{"compound": "reaction Al(C2H5)3Cl* + Ti(N(CH3)2)2Cl* → Ti(N(CH3)2)2(C2H5)Cl* + Al(C2H5)2Cl* on Al-terminated Al3Ti(110)", "method": "RPBE//rev-vdW-DF2", "remark": "this method puts whole depositions too far uphill", "reaction energy (each species adsorbed separately) [eV]": 0.53}
{"compound": "reaction Si3H8* + Cl* → SiH3SiH2SiH2* + HCl* on Ni/Si-terminated NiSi(010) (axes b < a < c)", "method": "rev-vdW-DF2", "Si-H distance in the transition state (breaking bond) [Å]": 1.74, "H-Cl distance in the transition state (forming bond) [Å]": 1.74, "magnitude of the transition state's imaginary frequency (rigid slab) [cm-1]": 731, "net Bader charge on the adsorbate in the transition state [e]": -0.21, "zero-point correction to the forward barrier [eV]": -0.11}
{"compound": "the aqueous cleavage of the Si-F bond of SiF3-F by NH3", "system": "3 further explicit waters, etchant at 1 mol/L, associative path", "method": "ωB97M-V/SMD//B3LYP-D4", "remark": "this method missed its lab check; no saddle was found, so a constrained structure stands in for it", "electronic energy of the first transition state relative to the separated reactants (Si-O forms and 2 H transfers) [kJ/mol]": -16.1}
{"compound": "Ca-Si co-doped wurtzite AlN with 8.33% Ca and 8.33% Si on the cation sites", "system": "(0001) film at -1% biaxial strain, one quasi-random Al40Ca4Si4N48 cell, single domain", "method": "r2SCAN+rVV10", "clamped-ion piezoelectric constant e33 [C/m²]": -0.49, "internal-strain part of the piezoelectric constant e33 [C/m²]": 1.81, "clamped-ion elastic constant C33 [GPa]": 468}
{"compound": "a-SiO2 with an OH site density of 4.1 sites/nm²", "system": "reaction O-H* + EtI → O-C2H5* + HI (EtI = iodoethane), 1.45 nm² cell, gas at 10 Pa", "method": "transition-state theory on r2SCAN+rVV10", "remark": "not checked against measurements; one patch of a glass that a learned potential made; the slab has a lower form", "Arrhenius activation energy of desorption of the gaseous product (250 °C) [eV]": 0.45, "log10 of the prefactor of desorption of the gaseous product in s⁻¹ (250 °C)": 15.4, "log10 of the rate constant of desorption of the gaseous product in s⁻¹ (250 °C)": 11.0}
{"compound": "electron-impact ion-pair formation from gas-phase Pt(CO)4 producing Pt(CO)3⁻ and CO⁺", "method": "r2SCAN-D4//ωB97X-D3(BJ)", "remark": "not checked against measurements", "thermochemical threshold energy at 0 K [eV]": 13.03}
{"compound": "an isolated pair of neutral H and Ag atoms", "system": "lowest electronic state found, head-on collision, by centre-of-mass energy", "method": "scalar-relativistic Hartree-Fock", "remark": "not checked against measurements", "distance of closest approach (at 1000 eV) [Å]": 0.1945, "distance of closest approach (at 3000 eV) [Å]": 0.1044}
{"compound": "3C-CSi", "space_group": "F-43m", "system": "Ni interstitial defect, neutral", "method": "r2SCAN + T-matrix", "remark": "not checked against measurements", "resonant phonon-scattering frequency [THz]": 4.9}